1. MoRu3Al2 [No. 123]: SG4 formation energy per atom -0.44 eV atom⁻¹
2. V2Co3Ni [No. 65]: WC N(E) within ~0.2 eV of EF 1.162 states/eV per atom